When a Cd-for-Si substitution in A15 trimolybdenum silicide (Pm-3n, cubic) (with 25% cadmium) is calculated with LDA, the density of states within about 0.4 eV of the Fermi level is 0.482 states/eV per atom.
We ran HSEsol+SOC on Ca6SnSiNF (F-43m, cubic) (remark: doubtful: it includes the strain energy of another functional's geometry) and found that its energy of mixing from Ca6Sn2NF and Ca6Si2NF in the Fm-3m structure is 5.668 meV/atom.
When Mn substituting for In in InSnBr3 (R3c) (1 in 6) is calculated with MACE-MPA-0 (machine-learned potential), the substitution energy is 0.70 eV.
We ran r2SCAN on PtPdTe2Se2(010) (P2_1/c, monoclinic) (16.3 Å slab) and found that its surface energy is 0.33 J/m2.
When the (010) surface of AuZn5 (P21/m) (16.0 Å film) is calculated with AM05 (remark: doubtful: it includes the strain energy of another functional's geometry), the surface energy is 1.55 J/m2.
We ran HSE06 on SrCa3Cu2Sb2 (P-4m2, tetragonal) and found that its formation energy is -0.61 eV/atom.
When Cs2CoSe2F (P-3m1, trigonal) is calculated with HSE06 (remark: doubtful: a label or description may not fit the structure that was computed), the electron effective mass is 0.64 m_e.
We ran PBEsol+SOC on a Sb-for-S substitution (site 1 of 2) in GaPO2S2 (P1, triclinic) (substituted fraction x = 1/12) and found that its net spin moment of the cell is 0.992 μB, its largest spin moment on one atom is 0.310 μB and its largest orbital moment on one atom, in size is 0.007 μB.
We ran rev-vdW-DF2 on a neutral W vacancy in W4Mo (I4/m, tetragonal) (25-site supercell) and found that its density of states within about 0.4 eV of the Fermi level is 0.538 states/eV per atom.
We ran BEEF-vdW on LaAg4In8 (C2/m, monoclinic) and found that its density of states within about 0.4 eV of the Fermi level is 0.384 states/eV per atom.
When the (101) surface of BaCaGa (P4/nmm) (12.9 Å film) is calculated with vdW-DF3-opt2, the work function is 2.63 eV.
When CGeSi3 (Imm2, orthorhombic) is calculated with HSE06, the calculated band gap is 0.00 eV.
We ran r2SCAN on the (100) surface of CaRuAsF (P4/nmm) (4.0 Å film) and found that its mean distance to the nearest neighbour is 2.298 Å, its distance between the film's outermost nuclei is 2.640 Å and its shortest distance between two atoms is 2.254 Å.
When a neutral Ti vacancy (site 3 of 3) in Ti5TaAl2C4 (P-3m1, trigonal) (48-atom supercell, elemental reference states) is calculated with LDA (remark: doubtful: it includes the strain energy of another functional's geometry), the formation energy is 8.20 eV.
We ran N12 on Ta2RuCo2Ni3 (Amm2, orthorhombic) and found that its magnetic moment is 0.00 μB/atom.
When a neutral Sr vacancy in Sr2ZrTiO6 (I4/m, tetragonal) (30-site supercell) is calculated with PBEsol (remark: doubtful: the moment doesn't fit the electron count, so bands are partly filled on this k-mesh), the net spin moment of the cell is 1.824 μB and the largest spin moment on one atom is 0.131 μB.